Simulation summary

- CsCl-type RuAl Σ3 (111)[1-10] symmetric tilt boundary with Co replacing Ru, 1.62 solute atoms per nm²: GGA-PBEsol (remark: the functionals differ on the solute's moment) magnetic moment at the Co solute site 0.00 Bohr magnetons
- bulk Ru (space group P63/mmc), etch reaction Ru(s) + 2 HCOOH(g) → Ru(HCOO)2(g) + H2(g): r2SCAN+rVV10 ΔE_overall per atom removed 3.38 eV
- TaSi2(10-12) slab with one Ti atom substituted at the Ta site 3.3 Å below its Si-terminated surface: BEEF-vdW on rescaled rev-vdW-DF2 geometries (remark: the same calculation in rev-vdW-DF2 missed its lab check on pure metals) Ti_Ta defect formation energy with chemical potentials from solid Ti and solid Ta -0.25 eV, energy change on moving the impurity to this site from an equivalent site 4.2 Å below the surface -0.08 eV
- cleavage of bromine from surface-bound AlBr2Cl, with AlBrCl and Br both staying adsorbed, on Al3Ta(110) terminated by aluminum: rev-vdW-DF2 aluminum-bromine distance in the activated complex (bond being broken) 4.97 Å, transition-state imaginary-mode wavenumber with immobile slab atoms, sign dropped 16 cm⁻¹, transition-state net Bader charge of the adsorbate -1.18 e, ΔZPE‡ (forward) -0.01 eV